First-principles data

Sr3Pt4Zn7 in C2/m by DFT (r2SCAN) → real part of the dielectric constant at a wavelength of 633 nm -12, optical dielectric constant (imaginary part, 633 nm) 16
La2PtCu in P21/m by DFT (r2SCAN) → real part of the dielectric constant at a wavelength of 633 nm -3.9, optical dielectric constant (imaginary part, 633 nm) 12
CaNbAl11 in C2/m, #12 by DFT (r2SCAN) → real part of the dielectric constant at a wavelength of 633 nm -14, optical dielectric constant (imaginary part, 633 nm) 39
La3CoBi in I4/mcm, #140 by r2SCAN+rVV10 → real part of the dielectric constant at a wavelength of 633 nm 6.3, optical dielectric constant (imaginary part, 633 nm) 13
Fe2PdAu in P4/mmm, #123 by DFT (r2SCAN) → real part of the dielectric constant at a wavelength of 633 nm -11, optical dielectric constant (imaginary part, 633 nm) 18
Rh2AuAl8 in C2/m by DFT (r2SCAN) → real part of the dielectric constant at a wavelength of 633 nm 4.7, optical dielectric constant (imaginary part, 633 nm) 22
BaPt2Cd4 in P42/mnm by DFT (r2SCAN) → real part of the dielectric constant at a wavelength of 633 nm -9.4, optical dielectric constant (imaginary part, 633 nm) 18
Sc2Zn3Ga2 in C2/m by DFT (r2SCAN) → real part of the dielectric constant at a wavelength of 633 nm 2.6, optical dielectric constant (imaginary part, 633 nm) 20